{"formula": "ScB2N3", "sg": "P63/mcm", "xc": "hybrid DFT (HSE06)", "computed band gap Eg [eV]": 2.07}
{"formula": "Ti₂N₂O", "sg": "Cmc2₁, no. 36", "case": "+2% [100] uniaxial strain", "xc": "DFT (PBEsol)", "lattice constant a [angstrom]": 10.22, "b-axis length [angstrom]": 5.918, "c-axis length [angstrom]": 5.387, "ρ [g/cm3]": 2.847, "average nearest-neighbour interatomic distance [angstrom]": 1.849, "smallest first-neighbour distance of titanium [angstrom]": 1.821}
{"formula": "Hf4ZrC4O", "sg": "R3m", "case": "+1.6% uniaxial strain along [1-100]", "xc": "DFT (PBE)", "electronic density of states near the Fermi level (within about 0.2 eV) [states/eV per atom]": 0.282, "strain energy [meV atom⁻¹]": 3.885, "longitudinal stress in uniaxial tension (+) or compression (−) [GPa]": 6.180}
{"formula": "Sc₃Y₂N₅", "sg": "R3̄m, no. 166", "case": "-4.5% biaxial strain parallel to (0001)", "xc": "vdW-DF-C09", "computed band gap Eg [eV]": 0.00}
{"formula": "Ta3Nb5P8", "sg": "P3m1", "xc": "PET-OMat-S (machine-learned potential)", "remark": "without LO-TO splitting", "highest optical phonon frequency at Γ [1/cm]": 405}
{"formula": "SnTiCaSrO₆", "sg": "I4̄, no. 82", "case": "-1.5% biaxial strain parallel to (100)", "xc": "DFT (PBEsol)", "remark": "doubtful", "me* [mₑ]": 0.73}
{"formula": "TaCu₃Se₂S₂", "sg": "Cmm2, no. 35", "xc": "DFT (r2SCAN)", "computed Eg (direct) [eV]": 2.338}
{"formula": "In₂PbS₂Te₂", "sg": "R3m, no. 160", "xc": "rev-vdW-DF2", "heat of formation [eV per atom]": -0.18}
{"formula": "PtSe", "sg": "P63/mmc", "xc": "GFN1-xTB (tight binding)", "electronic density of states near the Fermi level (within about 0.2 eV) [states/eV per atom]": 0.795, "mean Fermi velocity ⟨vF⟩ [10⁵ m/s]": 4.670, "ΔE (vs. P42/m phase) [meV atom⁻¹]": 49.53}
{"formula": "SnGeTe₄", "case": "freestanding sheet", "xc": "HSE06+D3(BJ)", "remark": "doubtful: this k-mesh is coarse for a metal", "electron work function [eV]": 5.22}
{"formula": "delafossite AgInO2", "sg": "R-3m", "xc": "MACE-MPA-0 (machine-learned potential)", "lowest zone-centre optic mode frequency (negative when imaginary) [1/cm]": 74.25}
{"formula": "B1 hafnium carbide", "xc": "revPBE", "electronic density of states near the Fermi level (within about 0.2 eV) [states/eV per atom]": 0.138}
{"formula": "SnAg₄", "sg": "Ccce, no. 68", "xc": "TPSS", "remark": "doubtful: it includes the strain energy of another functional's geometry", "heat of formation [eV per atom]": 0.13}
{"formula": "AlMo₄Mg", "sg": "C2/m, no. 12", "case": "+2.4% (001) biaxial strain, out-of-plane dimension fixed", "xc": "DFT (r2SCAN)", "computed band gap Eg [eV]": 0.00}
{"formula": "AlGaCo", "sg": "F4̄3m, no. 216", "xc": "optB86b-vdW", "electronic density of states near the Fermi level (within about 0.2 eV) [states/eV per atom]": 0.648, "mean Fermi velocity ⟨vF⟩ [10⁵ m/s]": 5.640}
{"formula": "zirconium silicon telluride", "sg": "P4/nmm, no. 129", "case": "uniaxial [110] strain of -3%, laterally clamped", "xc": "PET-OMAD-S+D3(BJ) (machine-learned potential)", "remark": "without LO-TO splitting", "highest optical phonon frequency at Γ [1/cm]": 350}